Within ωB97M-V//r2SCAN+rVV10, the reaction O-Mo(NtBu)2(NMe2)* + NH3 → O-Mo(NtBu)2(NH2)* + HNMe2 (co-reactant's ligand exchange; following O-H* + Mo(NtBu)2(NMe2)2 → O-Mo(NtBu)2(NMe2)* + HNMe2; the grafted Mo is bonded to one O of the surface) on alpha-cristobalite SiO₂ (101) surface, single silanol coverage 4.9 /nm² (1.63 nm² simulation cell) (remark: r2SCAN+rVV10 missed its lab check on barriers; a higher saddle may lie on the way; a lower path may exist) is found to have an activation barrier from the adsorbed state of 1.12 eV, a saddle-point energy relative to the separated reactants of 0.53 eV and a barrier for the back reaction of the adsorbed products of 0.88 eV. Within ωB97M-V//r2SCAN+rVV10 with a CCSD(T) cluster correction, the etch step (*Si)SiF3 + HF(g) + HF(g) → *SiH + HF(g) + SiF4(g) (HF breaking the last Si-Si back bond, with a second HF as the proton's relay; once the site has reacted with 2 HF) on Si(100)-(2×1), with one H on each dimer atom (1.18 nm² cell) (remark: r2SCAN+rVV10 missed its lab check on barriers) is found to have an intrinsic activation energy (relative to the adsorbed reactant) of 1.90 eV, a transition-state energy vs. reactants at infinite separation of 1.27 eV and an Ea,reverse relative to an intermediate of 3.27 eV. The reaction H2(g) + Cl* → H* + HCl(g) (exchange with a surface group; the two bonds swap partners) at a surface Ge atom next to Si on Cl-covered Si(001)-2×1 (2.36 nm² simulation cell) was studied in r2SCAN+rVV10 (remark: not checked against measurements; other bonds change too), where its activation barrier from the adsorbed state equals 1.72 eV, its saddle-point energy relative to the separated reactants equals 1.69 eV and its barrier for the back reaction of the adsorbed products equals 1.30 eV. Within HSE06-D3(BJ)//r2SCAN+rVV10, the reaction Cl* + H* → HCl(g) (recombinative desorption) at neighbouring atoms of two dimers in one row (Si-Cl and Si-H) on otherwise H-covered Si(001)-2×1, with one Sb atom in the nearest like top site that isn't bonded to the site (no H on Sb, 2.36 nm² cell) (remark: r2SCAN+rVV10 missed its lab check on barriers) is found to have an activation energy barrier (Ea) of 2.97 eV, a barrier for the back reaction of the adsorbed products of 0.04 eV and an overall reaction barrier, maximum energy rise from any state to a subsequent state, including product desorption of 3.16 eV. The reaction NH2* + aniline → NHPh* + NH3 (surface group's replacement) on β-Si₃N₄(101̄0) functionalized with 4.5 NH₂ and 4.5 NH per square nanometer (computational cell spanning 1.32 nm^2) was studied in HSE06-D3(BJ)//r2SCAN+rVV10 with a ωB97M-V cluster correction (remark: not checked against measurements), where its Ea (from the adsorbed state) equals 1.78 eV, its relative energy of the TS (separated reactants = 0) equals 0.85 eV, its transition-state energy relative to the adsorbed products equals 1.34 eV and its effective barrier with desorption included (largest climb from any state to a later one along the reaction path) equals 1.78 eV. Within HSE06-D3(BJ)//r2SCAN+rVV10, the reaction N-H* + HfCp2Cl2 → N-Hf(C5H5)Cl2* + CpH (with that N pulled off the surface, so that the unit has no bond to the surface; HfCp2Cl2 = dichlorobis(cyclopentadienyl)hafnium) on AlN(0001), with NH2 on three in four of the top Al atoms and NH3 on the rest (1.00 nm² cell) (remark: r2SCAN+rVV10 missed its lab check on barriers; a higher saddle may lie on the way; a lower path may exist; the polar slab has an unscreened field) is found to have an Ea from the adsorbed state of 3.17 eV and an ETS − E(separated reactants) of 2.35 eV. The reaction H* + H* → H2(g) (recombinative desorption) at two neighbouring top atoms (B-H and Ga-H) on GaN(0001) with adsorbed H (3/4 ML H, 1.05 nm² supercell) was studied in HSE06-D3(BJ)//r2SCAN+rVV10 (remark: r2SCAN+rVV10 missed its lab check on barriers), where its activation energy barrier (Ea) equals 2.20 eV and its barrier for the back reaction of the adsorbed products equals 0.43 eV. Within optB88-vdW//r2SCAN+rVV10, the reaction HfCl4 → HfCl3* + Cl* on bare amorphous Al2O3 (1.11 nm² cell) (remark: r2SCAN+rVV10 missed its lab check on barriers; one patch of a glass that a learned potential made) is found to have an Ea from the adsorbed state of 0.45 eV and an ETS − E(separated reactants) of -2.43 eV. Within RPBE//r2SCAN+rVV10, the reaction SiH3CH3(g) → SiH2CH3* + H* (dissociative adsorption) at two bonded surface atoms (bare Ge and bare Ge) on otherwise H-covered Ge(110) (1.36 nm² cell) (remark: r2SCAN+rVV10 missed its lab check on barriers) is found to have an activation barrier from the adsorbed state of 0.85 eV, a saddle-point energy relative to the separated reactants of 1.03 eV, a ΔE‡_rev of 1.76 eV and a max(Ej − Ei) over all states i and later states j of the reaction path of 1.03 eV.